Simulation summary

With r2SCAN, we obtain for KTlBa<sub>5</sub>Nb<sub>8</sub>O<sub>26</sub> [P2, #3] a net magnetic moment of 0.00 μB per atom. Calculations on Ag [Amm2] with r2SCAN+rVV10 yield a net magnetic moment of 0.00 μB per atom.